Computed values

- α-cristobalite SiO$_{2}$(101) with a single-silanol density of 4.9 nm⁻², band of the bend of OH bonded to Si and Zr (mixed with the Si-O stretch of OH bonded to Si; one mode per cell) at the reacting site before the step Zr-O-H* + Hf(NMe2)4 → Zr-O-Hf(NMe2)3* + HNMe2 (earlier: ZrCl4 binds at O-H and loses Cl as HCl, then H2O replaces the grafted group's Cl with OH, releasing HCl (three times)), lateral cell size 1.6 nm²: rev-vdW-DF2 (remark: such values missed their lab check in r2SCAN+rVV10) harmonic wavenumber 963 cm-1